DFT results

According to RPBE//rev-vdW-DF2, Ru(0001) slab with a SiCl adsorbate layer (1.02 nm² of surface per periodic cell) (remark: at best metastable in rev-vdW-DF2; a forced packing, past saturation) has a mean formation energy per adsorbate at 15.7 per nm², referenced to SiH<sub>4</sub>(g), HCl(g) and H<sub>2</sub>(g) of 0.78 eV.